* hydroxylated monoclinic HfO2(-111), with 2.3 terminal OH and 2.3 bridging OH per nm², N atom (bonded to 2 C and Hf; accepting an H bond from O) of intact adsorbed Hf(NEtMe)4, coverage 0.76 per nm²: PBEsol ΔSCF on r²SCAN+rVV10 geometries (remark: not checked against measurements) N 1s core-level shift relative to N bonded to 2 C and one Hf in gas-phase Hf(NEtMe)4 -0.18 eV
* N2 adsorbed on Mo(110) precovered with 10.7 O per nm², 1.12 nm² cell: optB88-vdW//rev-vdW-DF2 (remark: the same calculation in rev-vdW-DF2 missed its lab check on clean surfaces; the layer has a lower arrangement that the search missed) adsorption energy (negative values indicate binding) -0.67 eV, E_ads − E_ads(clean surface), positive if weaker 0.83 eV
* bare AlN(10-10) surface, reaction Zn (adatom) + Al (top layer) → Zn (top layer) + Al (adatom) (incorporation of an adatom), periodic surface cell, 1.23 nm²: r²SCAN+rVV10 mean length of the bonds between the zinc adatom and neighbouring substrate atoms 2.63 Å, mean bond length ⟨d(Zn–host)⟩ for Zn in the first surface layer 1.94 Å
* bare (0001) face of ruthenium, reaction [C4H11O3P]* + Ru(chd)(CO)3 → [C4H11O3P]Ru(chd)(CO)2* + CO (Ru(chd)(CO)3 = tricarbonyl(1,3-cyclohexadiene)ruthenium) at a full inhibitor layer of butylphosphonic acid (bound by BuPO3H2 → PC4H10O3* + ½ H2; 5.7 per nm²), 1.57 nm² supercell, gas pressure 10 Pa: transition-state theory on r²SCAN+rVV10 (remark: not checked against measurements; from a constrained structure, not a true saddle; the reference layer relaxed to a lower form; with estimated vibrations) log10 of the rate constant from the adsorbed state in s⁻¹ at 250 °C -66.2
* CH3CCH2* → CH2CCH2* + H* on the Al-terminated RuAl(100) surface: optB88-vdW//rev-vdW-DF2 (remark: the same calculation in rev-vdW-DF2 missed its lab check) activation energy (E_a) relative to the adsorbed reactant state 1.24 eV
* short-circuited metal-ferroelectric-metal capacitor of P4mm PbZr0.5Ti0.5O3(001) with NiO2-terminated LaNiO3(001) as the metal, 17 cation planes thick, ending in PbO, ordered alloy, cubic perovskite LaNiO3 strained to fit the film, abrupt single-domain model, at the interface that the polarization points toward: r²SCAN+rVV10 (remark: not checked against measurements; the electrode is strained by up to 5.1%) areal density of Pb(film)–La(electrode) contacts 6.3 per nm², minimum distance between Pb in the film and La in the electrode 3.48 Å, interatomic distance averaged over Pb(film)···La(electrode) contacts 3.48 Å
* SiClF/δ-Ni2Si(100) (Ni-terminated, axes b < a < c): rev-vdW-DF2 (remark: this method missed its lab check) formation energy ΔE_f with respect to gaseous HF, SiH4, HCl and H2 -3.20 eV
* ZnInGaO4 in R3m, Cd dopant on a Ga site, optimal growth conditions for doping, Cd at -1.54 eV and Ga at -3.76 eV on a chemical-potential scale where the pure elements are 0: r²SCAN with HSE06 band edges (remark: not converged with the cell's size; not checked against measurements) energy of formation for net charge +1 with the electron chemical potential at the VBM 2.78 eV, energy of formation for net charge -1 with the electron chemical potential at the VBM 3.00 eV, formation energy ΔE_f with the Fermi level at the center of the bandgap 1.48 eV